crystal & space group & method & remark & result \\
\hline
H2InBr5 & P1 & rVV10 & - & hole effective mass (harmonic mean over directions) 1.012 m_e; G$_{VRH}$ 5.14 GPa; modulus of elasticity (Hill average) 13.19 GPa; polycrystalline Poisson's ratio ν (Hill average) 0.282 \\
Y3AlIn2O9 & Cc & r²SCAN & doubtful & hole effective mass (harmonic mean over directions) 2.596 m_e \\
Zn$_{5}$S$_{2}$Se$_{2}$Te & Imm2 & AK13 & doubtful & hole effective mass (harmonic mean over directions) 0.509 m_e \\
Tl$_{2}$Ti$_{2}$O$_{7}$ & C2/m & GGA-PBEsol & - & hole effective mass (harmonic mean over directions) 1.362 m_e; G$_{VRH}$ 30.30 GPa; modulus of elasticity (Hill average) 83.49 GPa; maximum zone-centre vibrational frequency of the computational cell 832.8 cm⁻¹; polycrystalline Poisson's ratio ν (Hill average) 0.378; aggregate compressional wave velocity V$_{P}$ 4.911 km s⁻¹ \\
SnHfO3 & Pm-3m & r²SCAN & - & hole effective mass (harmonic mean over directions) 0.419 m_e; maximum zone-centre vibrational frequency of the computational cell 581.0 cm⁻¹ \\
SrPb$_{3}$O$_{4}$ & I4mm & HSE & doubtful & hole effective mass (harmonic mean over directions) 2.104 m_e \\
ScPb$_{2}$NbO$_{6}$ & Amm2 & LDA & - & hole effective mass (harmonic mean over directions) 0.536 m_e \\
K$_{2}$CaHfS$_{4}$ & P2/m & GGA-PBEsol & - & hole effective mass (harmonic mean over directions) 0.535 m_e; G$_{VRH}$ 29.94 GPa; modulus of elasticity (Hill average) 73.91 GPa; polycrystalline Poisson's ratio ν (Hill average) 0.234; aggregate compressional wave velocity V$_{P}$ 4.830 km s⁻¹ \\
Mg2Zn3Se3TeS & Cm & r²SCAN & doubtful & hole effective mass (harmonic mean over directions) 0.622 m_e \\
BaSrZnAsSb & Pm & HLE17 & - & hole effective mass (harmonic mean over directions) 0.243 m_e \\
RbCuSe & P-6m2 & MN15-L & - & hole effective mass (harmonic mean over directions) 0.380 m_e \\
Cu2SiO3 & Cmc21 & GGA-PBEsol & - & hole effective mass (harmonic mean over directions) 1.333 m_e; G$_{VRH}$ 16.56 GPa; modulus of elasticity (Hill average) 42.45 GPa; polycrystalline Poisson's ratio ν (Hill average) 0.282; aggregate compressional wave velocity V$_{P}$ 3.549 km s⁻¹ \\
MgGa$_{2}$SnN$_{4}$ & Pmm2 & TASK & doubtful & hole effective mass (harmonic mean over directions) 1.216 m_e \\
SrLaAgSe3 & Cmcm & BEEF-vdW & - & hole effective mass (harmonic mean over directions) 0.733 m_e \\
SrCa$_{2}$P$_{2}$ & P-3m1 & AM05 & - & hole effective mass (harmonic mean over directions) 0.674 m_e; G$_{VRH}$ 23.37 GPa; modulus of elasticity (Hill average) 59.17 GPa; elastic constant C$_{11}$ 75.57 GPa; elastic constant C$_{12}$ 34.57 GPa \\
Ca$_{2}$AlTaO$_{6}$ & Fm-3m & SG4 & - & hole effective mass (harmonic mean over directions) 1.126 m_e; G$_{VRH}$ 109.8 GPa; modulus of elasticity (Hill average) 275.7 GPa; elastic constant C$_{11}$ 347.3 GPa; elastic constant C$_{12}$ 108.2 GPa \\
CsKNaSb & P-3m1 & r²SCAN & - & hole effective mass (harmonic mean over directions) 0.880 m_e \\
NaIn$_{2}$BiI$_{6}$ & R3 & GGA-PBEsol & - & hole effective mass (harmonic mean over directions) 2.822 m_e; G$_{VRH}$ 2.50 GPa; modulus of elasticity (Hill average) 7.07 GPa; elastic constant C$_{11}$ 19.47 GPa; elastic constant C$_{12}$ 16.13 GPa \\
NbVO$_{5}$ & P4/nmm & LDA+U & - & hole effective mass (harmonic mean over directions) 2.123 m_e \\
SrHfV$_{2}$O$_{8}$ & C2/m & BLYP+U & - & hole effective mass (harmonic mean over directions) 2.296 m_e \\
Sc$_{2}$YN$_{3}$ & Cmcm & r²SCAN & - & hole effective mass (harmonic mean over directions) 0.377 m_e \\
LiTiPdGa & F-43m & r²SCAN & - & hole effective mass (harmonic mean over directions) 0.938 m_e \\
InAlPSb & Pmc2$_{1}$ & HISS+SOC & - & hole effective mass (harmonic mean over directions) 0.234 m_e; G$_{VRH}$ 36.42 GPa; modulus of elasticity (Hill average) 92.69 GPa; maximum zone-centre vibrational frequency of the computational cell 438.6 cm⁻¹; polycrystalline Poisson's ratio ν (Hill average) 0.273; empirically predicted hardness H$_{V}$ 5.499 GPa \\
Ga$_{4}$Se$_{5}$S & Cm & r²SCAN+D4 & doubtful & hole effective mass (harmonic mean over directions) 0.861 m_e \\